{"compound": "V_O + 2H defect close to the interface of HfO2/SiO2 on Si0.75Ge0.25(001) strained to match Si", "system": "a-SiO2 region, distance d = 2.8 Å from interface 1, SiO2 on the top Si0.75Ge0.25(001) face", "method": "hybrid DFT (HSE06)", "remark": "one site in one model; not checked against measurements", "binding energy (positive if bound) relative to 2 separate atoms of interstitial H 1.2 Å into the amorphous SiO2 (Fermi level at the VBM of Si0.75Ge0.25) [eV]": 3.15, "binding energy (positive if bound) relative to 2 separate atoms of interstitial H 1.2 Å into the amorphous SiO2 (Fermi level at mid-gap of Si0.75Ge0.25) [eV]": 2.23, "binding energy (positive if bound) relative to 2 separate atoms of interstitial H 1.2 Å into the amorphous SiO2 (Fermi level at the CBM of Si0.75Ge0.25) [eV]": 1.32}